DFT results

ilmenite-type zinc metasilicate by SevenNet-0 (machine-learned potential) => enthalpy of formation -2.2 eV atom⁻¹ [expt.: ZnSiO3 (phase not stated): formation enthalpy = -1262 kJ/mol]